First-principles data

At the r2SCAN meta-GGA level, a Ga atom (bonded to 5 O; to 4 O without the defect; 2.76 Å from the defect) at interstitial H (charge -1; as a hydroxyl; nearest metals Zn at 2.3 Å, In at 2.6 Å, Ga at 2.8 Å, In at 2.9 Å and Zn at 3.0 Å) in amorphous InGaZnO_x (In/Ga/Zn molar ratio 5/1/3) (remark: such values missed their lab check; a learned potential made the glass; it may ionize in a larger cell; metals trap two of the electrons, and in HSE06 such forms are almost never as stable as charge +1) shows a ⁷¹Ga C_Q of 9.6 MHz and an electric-field-gradient (EFG) asymmetry η of 0.10.

At the B3LYP-D4/C-PCM level, the first transition state in the aqueous cleavage of the Si-O bond of SiF3-OZr(OH)3 (a cluster model of a silicate of Zr) by OH⁻ (3 further explicit waters, etchant at 1 mol/L, associative path; at this point: Si-O forms and H transfer) shows a Si(central)–O(leaving) bond length of 1.580 angstrom, a magnitude of the imaginary frequency ν‡ of 177 cm^-1, a silicon–oxygen separation along the forming bond of 2.194 angstrom and an angle between the forming bond and the leaving-group bond of 85 °.

According to PBEsol on r²SCAN geometries, a recoiling As atom in InGaAs2 (CuAu-ordered zinc blende structure, bonded to 2 Ga and 2 In, 144-atom cell at 0 K, kicked along [-1 0.25 0.08], 41° from pointing at a bonded neighbour, on a line that passes 1.6 Å from the Ga atom 1.9 Å ahead, one trajectory after a recoil of 17.2 eV) (remark: not checked against measurements) has a stored energy E$_{stored}$ of the displacement damage after structural relaxation of 4.82 eV.

At the rev-vdW-DF2 level, an ordered monolayer of C6H6O (R-OH → RO* + H*, R = phenyl, H* on a surface anion) on unmodified GaN (10$\bar{1}$0) surface (4.06 molecules/nm², 2 per cell) (remark: this kind of calculation missed its lab check) shows a d$_{SAM}$ (top uncoated-surface atom to top adsorbate atom, excl. H) of 4.5 angstrom.

According to r2SCAN meta-GGA, F-43m BAs with [C_As] = 1.1×10²¹ cm⁻³ (3.12% of As sites) (periodically doped with neutral impurities, r2SCAN cell parameters from before doping, excluding SOC) (remark: the same calculation in HSE06 missed its lab check) has a m$_{opt}$ (pristine host, rigid-band model, equal hole density) of 0.347 m0 and an unscreened plasma frequency ħω_p (rigid-band model of the undoped host, same hole density) of 2.13 eV.

According to ωB97M-V/SMD//B3LYP-D4 with no outer waters, the aqueous conversion of [CoBr2(H2O)4] (octahedral, quartet) to [CoBr2(H2O)3] (trigonal bipyramidal, quartet) (balanced by liquid water) (remark: not checked against measurements) has a standard ΔG at 25 °C of -0.1 kJ/mol.

At the PBE0-D3(BJ)//ωB97X-D3(BJ) level, the entrance-channel complex of the gas-phase Ti(CH$_{3}$O)$_{2}$F$_{2}$ + CH$_{3}$OH → Ti(CH$_{3}$O)$_{3}$F + HF protolysis (spin multiplicity 1) (remark: not checked against measurements) shows an enthalpy relative to the separated reactants at 298 K of -39.9 kJ/mol.

At the harmonic transition-state theory on optB88-vdW//rev-vdW-DF2 level, Ta(CH$_{3}$O)$_{4}$N* dissociation into Ta(CH$_{3}$O)$_{3}$N* + CH$_{3}$O* on the nitrogen-terminated (10$\bar{1}$1) surface of ε-TaN (remark: the same calculation in rev-vdW-DF2 missed its lab check on barriers) shows a base-10 logarithm of the forward reaction rate constant in s⁻¹ at 200 °C of 10.4, a base-10 logarithm of the forward reaction rate constant in s⁻¹ at 300 °C of 10.9, a base-10 logarithm of the forward reaction rate constant in s⁻¹ at 400 °C of 11.3 and a lg(k$_{rev}$/s⁻¹) at 300 °C, site-normalised, unit coverages of -0.6.

According to DFT-LDA, a ZrSSe (Se-Zr-S from the bottom) on ZrSe$_{2}$ bilayer midway between AbC AcB and AbC BaC stacking (stacking listed bottom to top, anions in uppercase, layers strained to a common in-plane lattice constant) (remark: not checked against measurements; rough, as the gap is nearly or fully closed) has a total energy minus that of the AbC AcB-stacked structure of 14.87 meV per unit cell, an interlayer distance between facing atomic planes of 3.007 angstrom and an electrostatic potential step Δφ across the slab (vacuum above minus below) of 72.6 mV.

According to HSE06//r²SCAN+rVV10, the reaction O(surface) + Br2(g) → 2 Br(surface) + 1/2 O2(g) on originally bare rutile-type SnO$_{2}$(110) slab with 3.1 O nm⁻² removed and 2 Br added in place of each (lateral cell area of 1.29 nm²) (remark: not checked against measurements; sensitive to the slab's thickness) has a ΔE$_{r}$ averaged over coverage from 0 to this value of -0.29 eV.

At the TASK level, V_O near the interface of orthorhombic Hf$_{0.5}$Zr$_{0.5}$O$_{2}$ with its (100) face on amorphous Al$_{2}$O$_{3}$ (5.9 Å from interface 1 on the o-Hf$_{0.5}$Zr$_{0.5}$O$_{2}$ side, site with 1 Hf and 2 Zr neighbours) (remark: one site in one model; the same calculation in HSE06 missed its lab check) shows a trap level E$_{t}$(0/-2) referenced to E$_{V}$ of orthorhombic Hf$_{0.5}$Zr$_{0.5}$O$_{2}$ of 4.62 eV.

At the optB88-vdW//rev-vdW-DF2 level, CHCHCCHCHCHC* → CCHCHCHC* + C$_{2}$H$_{2}$* on Pt(111) (remark: not checked against measurements) shows a reaction energy with each species adsorbed separately of -0.13 eV.

According to rev-vdW-DF2, Rh(hfac)(CO)2 adsorbed on Rh(211) precovered with 11.2 B per nm² (1.78 nm² cell, hfac: hexafluoroacetylacetonate) (remark: this method missed its lab check on clean surfaces; it binds differently on the clean surface) has an E$_{ads}$ − E$_{ads}$(clean surface), positive if weaker of 0.62 eV.

At the rev-vdW-DF2 level, Ru/Si-terminated CsCl-type RuSi(110) precovered with 8.2 Si per nm², with SiH$_{2}$ adsorbed (simulation cell of 0.97 nm² in the surface plane) shows a net adsorbate charge (Bader partitioning of the electron density) of 0.29 e, an adsorption-induced work function change of -0.02 eV and a highest-frequency harmonic mode of the adsorbate of 2085 cm^-1.

At the rev-vdW-DF2//r²SCAN+rVV10 level, the etch step *RuO3 + *F → RuO3F(g) (the Ru is an adatom, and takes F from the terrace) on Ru(10-10) with 4.4 F per nm² on its terrace (0.92 nm² cell) (remark: not checked against measurements; its electronic state is in doubt; r2SCAN+rVV10's magnetism here may be an artefact; the saddle may be that of another motion) shows an activation energy barrier of 0.18 eV and a reverse reaction barrier with the products still adsorbed of 0.41 eV.

At the r2SCAN meta-GGA level, interstitial oxygen close to the interface of SiO$_{2}$ with the (11$\bar{2}$0) face of 4H-SiC (distance to interface 1 = 0.8 Å, in a-SiO$_{2}$, CN(Si) = 2 at q = +1, CN(Si) = 2 at q = -2) (remark: one site in one model; its rebonding leaves an atom further out short of a bond; the defect moves or rebonds away from this site; not converged with the cell's size; its depth differs with its charge; the same calculation in HSE06 missed its lab check) shows a U_eff (q = -1) of 1.29 eV.

At the DD-RSH-CAM level, Bi at the S position in stibnite Sb$_{2}$S$_{3}$ (#62) (4c Wyckoff site, 3 Sb neighbors, mean distance 2.75 Å) (remark: spin-orbit coupling matters here, and is left out; a charge may not be stable; an unsure finite-size correction; this method missed its lab check) shows a charge-state transition level (7+/5+) referenced to the VBM of 0.06 eV and a charge-state transition level (7+/5+) under the CBM of 1.76 eV.

At the r2SCAN meta-GGA level, oxygen vacancy near the a-HfO$_{2}$/a-Al$_{2}$O$_{3}$ interface (3.0 Å from interface 1 in a-Al$_{2}$O$_{3}$, coordinated by 3 Al) (remark: one site in one model; a metastable level in HSE06; not converged with the cell's size; the same calculation in HSE06 missed its lab check) shows an E(+1/0) − E$_{V}$, with E$_{V}$ of amorphous HfO$_{2}$ of 3.19 eV.

At the r2SCAN meta-GGA level, an O atom (bonded to 2 Ga; 3.66 Å from the defect) at interstitial H (charge -1; as H on metal; nearest metals Zn at 1.6 Å, Ga at 1.7 Å, Ga at 3.2 Å, Ga at 3.5 Å and Zn at 3.6 Å) in amorphous InGaZnO_x (In/Ga/Zn molar ratio 2/3/1) (remark: not checked against measurements; a learned potential made the glass; usually not the lowest form at this charge; without the cell's charged background, about 0.2 eV higher per unit of positive charge; with the core hole its sign may differ) shows an O 1s XPS binding energy shift (initial-state approximation) referenced to the mean of all O sites in the defect-free film of -0.66 eV and an initial-state ΔBE(O 1s) vs. the same atom without the defect of -0.19 eV.

According to DD-r²SCAN, B on Si's site next to interstitial Cu in alpha-quartz SiO2 (P3221) (net spin 0 μB at charge 0 and 1 μB at charge -1) (remark: one charge is never the lowest (negative U)) has a charge-state transition level (0/-) referenced to the VBM of 9.14 eV and a charge-state transition level (0/-) under the CBM of 1.44 eV.

At the r2SCAN meta-GGA level, interstitial H in tetragonal SnO (charge +1, C1 but nearly Cs symmetry, local vibrational mode: the 2nd highest of 3, a bend or wag of H across its bond to O) (remark: the structure may be metastable in r2SCAN) shows a Δω$_{harm}$ (H→D at the defect) of -295.8 cm^-1 and a ν(H)/ν(D) (harmonic, H → D at the defect) of 1.400.

At the RPBE//rev-vdW-DF2 level, adsorbed HCOOH on Mo(321) with preadsorbed (CH$_{3}$)$_{3}$CN at 3.0 per nm² (simulation cell of 1.67 nm² in the surface plane) (remark: the same calculation in rev-vdW-DF2 missed its lab check on clean surfaces; the layer rearranges into a lower form than its reference; the search may have missed a lower arrangement of the layer; the clean surface's cell may differ in width) shows an E$_{ads}$ − E$_{ads}$(clean surface), positive if weaker of 1.08 eV.

According to r2SCAN meta-GGA, an ordered alloy with N on 1 of 8 As sites in GaAs (F-43m) (neutral Ga8As7N cell of symmetry F-43m, in tension along [111], other stresses relaxed) (remark: the structure may change to another form before the highest stress) has a lateral strain normal to both the tensile axis and [1$\bar{1}$0] at 6.6% elongation of -0.7 %, a lateral strain normal to both the tensile axis and [1$\bar{1}$0] at 9.1% elongation of -0.9 %, a lateral strain normal to both the tensile axis and [1$\bar{1}$0] at 11.6% elongation of -1.1 %, a lateral strain normal to both the tensile axis and [1$\bar{1}$0] at 14.1% elongation of -1.2 %, a lateral strain normal to both the tensile axis and [1$\bar{1}$0] at 16.6% elongation of -1.4 % and a lateral strain normal to both the tensile axis and [1$\bar{1}$0] at 19.1% elongation of -1.4 %.

According to r²SCAN+rVV10//rev-vdW-DF2, an adlayer of tmeda on Al-terminated Ni2Al3(10-11) (1.93 nm² cell, tmeda: tetramethylethylenediamine) (remark: not checked against measurements) has an average adsorption energy per adsorbate at a coverage of 0.5 nm⁻² (negative if bound) of -1.83 eV, an average adsorption energy per adsorbate at a coverage of 1.0 nm⁻² (negative if bound) of -1.71 eV, an average adsorption energy per adsorbate at a coverage of 1.6 nm⁻² (negative if bound) of -1.53 eV and an average adsorption energy per adsorbate at a coverage of 2.1 nm⁻² (negative if bound) of -1.34 eV.